formula, symmetry, system, method, remark, surface energy σ [J m-2]
TaTiO4(010), "P2/c, #13", 16.9 Å thin film, PBEsol, -, 1.42
ScY4As5(100), "I4/m, #87", 9.0 Å thin film, r²SCAN+SOC, doubtful: it includes the strain energy of another functional's geometry, 1.02
TlHF2(100), "I4/mcm, #140", 5.9 Å thin film, r2SCAN, -, 0.17
Mo4V(100), "C2/m, #12", 6.3 Å thin film, WC, doubtful: it includes the strain energy of another functional's geometry, 3.25
Ni3TlO6(100), "C2/m, #12", 9.4 Å thin film, r2SCAN, -, 0.76
AlPt2Mg(110), "P4/mmm, #123", 10.2 Å thin film, LDA, doubtful: it includes the strain energy of another functional's geometry, 1.72
Au2TlKTe2(11-20), "P-3m1, #164", 7.0 Å thin film, PBEsol, -, 0.30
Sn3AsTe2(110), "I4/mmm, #139", 12.1 Å thin film, r2SCAN, -, 0.18
MnCu2SiS4(100), "I-42m, #121", 13.2 Å thin film, HISS, doubtful: it includes the strain energy of another functional's geometry, 1.31
CuPtCo(110), "P4mm, #99", 7.6 Å thin film, PBEsol, -, 2.21
PdNiSn2, P-3m1, "(10-10) surface, 13.9 Å film", BEEF-vdW, doubtful: it includes the strain energy of another functional's geometry, 0.99
NiY6Br10(010), "P-1, #2", 8.1 Å thin film, PBEsol, -, 0.11